Simulation summary

optB88-vdW//rev-vdW-DF2 predicts that the surface step Al(CH3)3* + RhF6* → Al(CH3)3F* + RhF5* on the Al/Rh-terminated (110) face of RhAl (remark: the same calculation in rev-vdW-DF2 missed its lab check; a lower minimum lies just before the saddle; further bonds break past the saddle; the top lies below the separated reactants or products) has a reaction barrier referenced to the separately adsorbed reactants of -1.20 eV.
PBEsol + Landauer transport gives P at the Σ3 (111)[1-10] symmetric tilt grain boundary (coherent twin) in fcc Rh (substituting for Rh, 3.2 solute atoms per nm²) (remark: the same calculation in r2SCAN missed its lab check on pure metals' clean boundaries; may not be converged) an excess specific resistance relative to the clean boundary of 0.22 fΩ m², a RA of 0.298 fΩ m², a mean reflection coefficient for electrons of 39.6 % and a ballistic Landauer conductance per unit area of 1.329 ×10¹⁵ S/m².
harmonic transition-state theory on rev-vdW-DF2 predicts that dissociation of adsorbed CH3CHCHC into CH2CHCHC* and H* on Al-terminated θ-CuAl2(001) (remark: this method missed its lab check on barriers) has a log10 kf(200 °C) in s⁻¹ of 1.3, a log10 kf(300 °C) in s⁻¹ of 3.4, a log10 kf(400 °C) in s⁻¹ of 4.9 and a log10 of the reverse rate coefficient in s⁻¹ per surface site at 300 °C, for unit coverages of the reacting species of 4.7.
RPBE//rev-vdW-DF2 gives NH3_ads → NH2_ads + H_ads on silicon-terminated TiSi2(111) with the C54 structure an activation barrier relative to the adsorbed reactant of 1.02 eV and a transition-state energy referenced to the vapour-phase reactant of 0.79 eV.
r²SCAN+rVV10 predicts that the reaction [C4H7O2]* + Hf(NMe2)4 → NMe2* + [C4H7O2]Hf(NMe2)3 (Hf(NMe2)4 = tetrakis(dimethylamido)hafnium) at a full inhibitor layer of butanoic acid (bound by nPrCOOH + OH* → C4H7O2* + H2O; 3.4 per nm²), less one molecule per cell, on amorphous SiO2 with 4.1 OH per nm² (1.45 nm² cell) (remark: not checked against measurements; one patch of a glass that a learned potential made; the by-product is still bonded; the slab has a lower form) has a reaction energy ΔEr from isolated reactants to the intermediate before by-product release of -0.48 eV.
rev-vdW-DF2 predicts that CH2CH2OH/Ni(111) has a minimum adsorbate–surface C–Ni distance of 1.97 angstrom, a minimum adsorbate–surface O–Ni distance of 2.06 angstrom, a largest C-H bond length inside the adsorbate of 1.11 angstrom, a d_C–C of the adsorbed species of 1.50 angstrom, an internal C-O bond length of the adsorbate of 1.47 angstrom and an internal O-H bond length of the adsorbate of 0.98 angstrom.
r²SCAN on r²SCAN+rVV10 geometries gives Br-doped 2H-MoS2 (P63/mmc, 6.25% of S sites substituted, 2.3×10²¹ cm⁻³) (layered bulk, periodic dopants (q = 0), undoped r2SCAN+rVV10 cell, w/o SOC) (remark: the same calculation in HSE06 missed its lab check; its carriers are neither clearly free nor bound) a theoretical doping-induced band gap change between the host-like band edges of -0.143 eV.
HSE06 predicts that H at an interstitial site in amorphous In-Ga-Zn oxide (In:Ga:Zn = 3:1:1 at. ratio) (remark: a learned potential made the glass; not checked against measurements; the RPA puts such levels lower in energy; some of its traps are shallow in r2SCAN, and may ionise in a larger cell) has a spread (1σ) of the +1/-1 defect transition level over sites of 0.20 eV and a standard deviation of the (+1/-1) charge transition level over sites, after any downhill hop in each charge state of 0.21 eV.
r²SCAN-D4//ωB97X-D3(BJ) gives the reactant-side complex on the gas-phase pathway from HfCl4 + Si(OH)(OSiH3)3 to Hf(OSi(OSiH3)3)Cl3 + HCl (singlet; second reactant: a molecular model of a lone silanol; surface modeled: silica) (remark: not checked against measurements) a relative enthalpy at 298 K (vs. separated reactants) of -73.8 kJ mol⁻¹.
harmonic transition-state theory on rev-vdW-DF2 predicts that the reaction of adsorbed H2O with adsorbed I to form adsorbed HI and adsorbed OH on the Si-terminated (112) surface of WSi2 in the tetragonal structure (remark: this method missed its lab check on barriers) has a log10 of the reverse rate coefficient in s⁻¹ per surface site at 300 °C, for unit coverages of the reacting species of 12.9.
PBEsol gives NaAuGe in Imm2 (r2SCAN structure, axes a < b < c) a (ρ₀λ)_a, constant mean free path of 13.0 ×10⁻¹⁶ Ω m², a b-axis ρ₀λ figure of merit in the constant-mean-free-path approximation of 34.9 ×10⁻¹⁶ Ω m², a resistivity–mean free path product for transport along c, constant-λ approximation of 19.2 ×10⁻¹⁶ Ω m² and a product of bulk resistivity and electron mean free path ρ0λ (constant λ, conductivity averaged over directions) of 19.0 ×10⁻¹⁶ Ω m².
r2SCAN gives an O atom (bonded to 1 In, 1 Ga and 1 Zn; 3.29 Å from the defect) at an O vacancy holding two H (charge 0; as two H on metals; the missing O was bonded to 2 In and 1 Ga; nearest metals Ga at 1.8 Å, In at 2.3 Å, In at 2.4 Å, Ga at 3.2 Å and Ga at 3.4 Å) in underdense amorphous InGaZnO4 of density 5.24 g/cm³ (remark: such values missed their lab check; a learned potential made the glass) a ¹⁷O C_Q of 4.47 MHz and an asymmetry ηQ of the quadrupole coupling tensor of 0.18.
HSE06 predicts that an O vacancy near the interface of SiO2 on Si3N4 (0.4 Å into the amorphous SiO2 from interface 1, at a site bonded to 2 Si) (remark: one site in one model) has a net spin moment, q = 0 of 0.00 μ_B and a d(Si–Si), shortest across the vacancy in the 0 charge state of 2.38 angstrom.
r²SCAN+rVV10 predicts that single Bi adatom on suspended monolayer 1H (trigonal prismatic) MoS2 with one Mo site occupied by Nb (adsorption minimum, periodically repeated 81-atom sheet) has an E_HOMO − E_vac (atom side) of -5.59 eV and a bottom empty electronic level, measured from the vacuum level on the side where the atom sits of -4.34 eV.
r²SCAN+rVV10//rev-vdW-DF2 predicts that RuO2 adsorbed on the Ru(0001) surface precovered with 3.9 × 10^14 O atoms/cm² (supercell area of 1.02 nm²) (remark: the same calculation in rev-vdW-DF2 missed its lab check on clean surfaces; the layer rearranges into a higher form than its reference, and a lower one may exist) has a chemisorption or physisorption energy (negative if bound) of -4.65 eV and a change in adsorption energy relative to the clean surface (positive = weaker binding) of 0.86 eV.
ωB97X-D3(BJ) gives gaseous Zn(OH)(Me-amd) (name: (N,N'-dimethylacetamidinato)(hydroxo)zinc) a zero-point vibrational energy of 3.936 eV.
r²SCAN+rVV10 predicts that wurtzite Al0.67Sc0.33N with Y on 16.7% of the cation sites ((0001) film at -2% biaxial strain, one quasi-random Al24Sc16Y8N48 cell) has a mean Born effective charge of N, ⊥ c of -2.89 e and a mean Z*∥(N), parallel to c of -2.99 e.
CCSD(T)//ωB97X-D3(BJ) predicts that AlH(CH3)2 + AlI3 → Al(CH3)2I + AlHI2 (gas-phase ligand exchange) (remark: not checked against measurements) has a reaction enthalpy ΔHr (298 K) of -20.5 kJ mol⁻¹.
LAK on r²SCAN geometries gives an O atom (bonded to 1 In, 1 Ga and 2 Zn at 1.90 to 2.19 Å) in amorphous In-Ga-Zn-O (In:Ga:Zn = 2:1:3) (quenched structure 2, no defects) (remark: such values missed their lab check; a learned potential made the glass) a ¹⁷O C_Q of -2.93 MHz.
PBE0-D3(BJ)//ωB97X-D3(BJ) gives the gas-phase dissociative electron attachment e⁻ + Zr(SiMe3)Cl3 → ZrCl3 + SiMe3⁻ (remark: not checked against measurements) a 0 K thermochemical limit for the reaction of 1.66 eV.
r²SCAN+rVV10//rev-vdW-DF2 gives the reaction Ru(dmbd)(CO)3* → Ru(CH3C(CH)C(CH2)CH3)(CO)3* + H* on Ru/Si-terminated CsCl-type RuSi(110) (dmbd: 2,3-dimethylbutadiene) (remark: the same calculation in rev-vdW-DF2 missed its lab check; the barrier may be too low, as DFT didn't follow the whole path) an activation barrier relative to the adsorbed reactant of 1.09 eV and a transition-state energy referenced to the vapour-phase reactant of 0.09 eV.
rev-vdW-DF2 predicts that the reaction Sc(MeCp)2* → Sc(cyclo[C(CH2)CHCHCHCH])(MeCp)* + H* on Sc/Si-terminated ScSi(010) (axes c < a < b) (remark: this method puts whole depositions too far uphill) has a reaction energy with each species adsorbed separately of 0.09 eV.
HSE06 gives substitutional defect P_S in an unsupported 1T-HfS2 sheet one monolayer thick (remark: not checked against measurements) a formation energy when neutral (from black P and α-S) of 3.12 eV.
LDA predicts that polar orthorhombic (Pca21) Hf0.5Zr0.5O2 with In on 12.5% of the cation sites and compensating vacancies on 3.12% of the O sites (stress-free, one quasi-random Hf14Zr14In4O62 cell, single domain, axis 1 the long one and 3 along the polarization as counted from fluorite) (remark: not checked against measurements; the polar phase is strongly distorted; functionals disagree widely) has a piezoelectric stress coefficient e33 of -0.23 C/m².